First-principles data

Crystal & Symmetry & Case & Method & Remark & Result \\
\hline
H2O2 adsorbed on bare θ-TaN(0001), ending in Ta & - & coverage 1.12 per nm², reacted: split into 2 × OH (on Ta), 1 O-O bond opened & RPBE & the surface is metastable, as it has a lower form & shortest bond from adsorbate O to surface Ta 2.21 Å \\
gas-phase dissociative ionization e⁻ + GeMeF → GeMe⁺ + F + 2 e⁻ & - & - & r2SCAN-D4//ωB97X-D3(BJ) & not checked against measurements & thermochemical threshold E$_{th}$(0 K) 12.56 eV \\
MnP-type NiSi & Pnma & - & r²SCAN & not checked against measurements & total Fermi surface area, summed over both spins 24.4 Å⁻²; ⟨v$_F$⟩ 7.55 ×10⁵ m/s; electronic density of states at the Fermi energy, N(E$_F$) 0.248 states/(eV atom) \\
aqueous reaction of water with the Sc$_2$O$_3$ model cluster ScF$_2$(H$_2$O)-OSc(OH)$_2$(H$_2$O) that breaks the Sc–O bond & - & hydrolysis pathway, in pure water, 3 extra water molecules treated explicitly & LC-ωPBE-D3(BJ)/SMD//B3LYP-D4 & this method missed its lab check; includes the metal's uptake of water; the metal may hold too few waters; forms with a further bridge, which can be much lower, were left out & G(reactant complex) − G(separated reactants) at 25 °C -70.1 kJ mol⁻¹; ΔG$_{TS}$ relative to the free reactants for Sc–O bond scission at 25 °C -17.5 kJ mol⁻¹; Gibbs free energy of the product complex relative to the separated reactants at 25 °C -38.1 kJ mol⁻¹ \\
rhombohedral Ca$_3$Ni$_7$B$_2$ & R$\bar{3}$m & structure optimized with r2SCAN & GGA-PBEsol & - & ⟨v$_F$⟩ 3.54 ×10⁵ m/s \\
gas-phase dissociative electron attachment e⁻ + tBuI → tBu⁻ + I & - & parent molecule: tert-butyl iodide & CCSD(T)//ωB97X-D3(BJ) & not checked against measurements & thermochemical threshold E$_{th}$(0 K) 2.31 eV \\
2H-WSe2 (P63/mmc) with P on 6.25% of the Se sites (2.0×10²¹ cm⁻³) & - & bulk layered crystal, periodic array of neutral dopants, at the undoped r2SCAN+rVV10 lattice, no spin-orbit coupling & HSE06 on r2SCAN+rVV10 geometries & this method missed its lab check; the sampled k-points may miss some valleys & Drude effective mass of the pure host with as many valence-band holes on a homogeneous negative background 0.798 m_e; unscreened plasma energy E$_p$ of the host crystal with the same hole density compensated by jellium instead of dopant ions 1.87 eV \\
gas-phase reaction Mo(CO)5 + Si(OH)2(OSiH3)2 → MoH(OSi(OH)(OSiH3)2)(CO)5 & - & second reactant: a molecular model of a geminal silanol; surface modeled: silica & ωB97X-D3(BJ) & - & entropy of the singlet transition state relative to the separated reactants at 298 K and 1 bar -189.9 J/(mol K); ΔE$_{ZPE}$ (singlet TS minus separated reactants) -9.6 kJ mol⁻¹ \\
gas-phase dissociative ionization e⁻ + AlMe(OEt) → Al(OEt) + CH3⁺ + 2 e⁻ & - & - & B2GP-PLYP-D3(BJ)//ωB97X-D3(BJ) & not checked against measurements & thermochemical threshold E$_{th}$(0 K) 11.12 eV \\
[SbCl$_2$(OH)$_2$]⁻(aq) & - & disphenoidal, singlet & B3LYP-D4/C-PCM with no outer waters & - & largest harmonic vibrational wave number ν̃ 3750 cm-1 \\
zinc-blende GaP & F-43m & Cu migration by the interstitial mechanism, path: the lowest for long-range travel, charge +1 & GGA-PBEsol & not checked against measurements & ΔP$_{min}$, lowest principal value of the transition-state elastic dipole tensor less the orientational average of the ground-state one (P > 0 for expansion) -0.8 eV; ΔP$_2$ (ΔP$_1$ ≤ ΔP$_2$ ≤ ΔP$_3$), principal values of the saddle-point elastic dipole minus the orientation-averaged ground-state dipole, positive = expansive -0.3 eV; maximum eigenvalue of the elastic dipole difference P$_{saddle}$ − ⟨P$_{gs}$⟩, with ⟨ ⟩ the average over orientations (positive = expansive) 0.0 eV \\
wurtzite Al0.67Sc0.33N with Ti on 6.25% of the cation sites and compensating vacancies on 2.08% of the cation sites & - & stress-free, one quasi-random Al28Sc16Ti3N48 cell, single domain & DFT-LDA & not checked against measurements & e33 3.77 C m⁻²; e31 -0.88 C m⁻²; e15 -0.14 C m⁻²; effective piezoelectric stress coefficient e$_{31}$,f of a clamped film -4.64 C m⁻² \\